Within r²SCAN molecular dynamics, the recoil ejection of H from the surface of initially bare Si(100), with buckled dimers (p(2×2)), then modified (added H: 5.1 per nm²) (kick along the outward normal to the H atom, which has 1 H-Si bond to the surface and is outermost, 1.18 nm² cell at 0 K, one trajectory after a recoil of 3.707 eV) is found to have an E_⊥(H) at t = 2.13 fs of 2.61 eV, an E_⊥(H) at t = 4.93 fs of 1.20 eV, an E_⊥(H) at t = 9.1 fs of 0.53 eV and an E_⊥(H) at t = 15.05 fs of 0.26 eV.